Calculations on the reaction La-O + HF → La-F + H-O of one molecule with one La-O bond in La2O3 (amorphous) (at one 2.39 Å bond picked as typical, with the attacked La bonded to 6 O, and the leaving O to 4 La at angles of 91°, 99° and 159° to the bond, in the product) with r2SCAN+rVV10 (remark: a learned potential made the glass; other bonds change too; the molecule falls apart with no barrier; the attacked bond doesn't fully break) yield an atoms-in-molecules (AIM) charge on the La undergoing attack of 2.10 e, a net Bader charge on the departing O of -1.39 e, a Bader effective charge of the F atom originating from the molecule of -0.84 e and a Bader charge on the transferred H atom of 0.62 e.
With r2SCAN+rVV10, we obtain for the reaction La-O + H2O → La-OH + H-O of one molecule with one La-O bond in amorphous La2Si2O7 (at one 2.64 Å bond picked as typical, with the attacked La bonded to 8 O, and the leaving O to 1 Si and 3 La at angles of 94°, 98° and 113° to the bond, in the product) (remark: a learned potential made the glass; other bonds change too; the attacked bond doesn't fully break) an atoms-in-molecules (AIM) charge on the La undergoing attack of 2.23 e, a net Bader charge on the departing O of -1.52 e, a Bader effective charge of the O atom originating from the molecule of -1.36 e and a Bader charge on the transferred H atom of 0.66 e.